Computed values

Ge3Hf3N8 (R-3m) by revPBE (remark: doubtful: it includes the strain energy of another functional's geometry) => ΔH_f -0.62 eV per atom
Co2NiCu (I4/mmm) by MACE-MPA-0 (machine-learned potential) => ΔH_f 0.10 eV per atom
Rb2B2VO6 (R-3m) by PBE+U => ΔH_f -2.55 eV per atom
Th2Zn17 (R-3m) by PBEsol => ΔH_f -0.23 eV per atom
VFeC (P3m1) by AM05 (remark: doubtful: it includes the strain energy of another functional's geometry) => ΔH_f -0.19 eV per atom
Ge2ZrHfO6 (P4/mmm) by PBEsol (remark: doubtful: it includes the strain energy of another functional's geometry) => ΔH_f -2.18 eV per atom
Ta2VMoC2 (P3m1) by PBEsol => ΔH_f -0.49 eV per atom
TiVCu2 (Pmm2) by PBE => ΔH_f 0.14 eV per atom
CuCrOS (Pm) by BLYP (remark: doubtful: it includes the strain energy of another functional's geometry) => ΔH_f -0.85 eV per atom
Pt2SSeTe2 (Pm) by optB88-vdW => ΔH_f -0.40 eV per atom
LiNiRuO4 (P21) by PBE+U => ΔH_f -1.53 eV per atom
In2GaAlO6 (R3) by r2SCAN => ΔH_f -2.22 eV per atom
BaHfZn2 (P4/mmm) by LDA (remark: doubtful: it includes the strain energy of another functional's geometry) => ΔH_f -0.06 eV per atom
Ga3B3N4P2 (P3m1) by rev-vdW-DF2 => ΔH_f 0.16 eV per atom
InAg3O2 (Pmma) by r2SCAN => ΔH_f -0.25 eV per atom
B2NSb (P-6m2) by SCAN (remark: doubtful: it includes the strain energy of another functional's geometry) => ΔH_f 1.66 eV per atom
SbNbCl8 (C2/m) by r2SCAN (remark: doubtful: it includes the strain energy of another functional's geometry) => ΔH_f -1.09 eV per atom
MoPdGe (P4/nmm) by LDA (remark: doubtful: it includes the strain energy of another functional's geometry) => ΔH_f -0.13 eV per atom
Sn4S3Se4Te (P3m1) by LDA (remark: doubtful: it includes the strain energy of another functional's geometry) => ΔH_f -0.34 eV per atom
lanthanum aluminate (P-3m1) by MACE-MPA-0 (machine-learned potential) => ΔH_f -2.85 eV per atom; vs measured: La2Al2O6 (R-3c): formation enthalpy -3588 kJ/mol (298 K)
MnCoPt3Ni3 (P-4m2) by PW91 (remark: doubtful: it includes the strain energy of another functional's geometry) => ΔH_f -0.15 eV per atom
Mo2Ru2CAs3 (P3m1) by LDA (remark: doubtful: it includes the strain energy of another functional's geometry) => ΔH_f 0.10 eV per atom
Ru4GeSi (P-6m2) by PBEsol => ΔH_f -0.05 eV per atom
W2Mo2Se7Te (Pm) by PBE+D3(BJ) => ΔH_f -0.55 eV per atom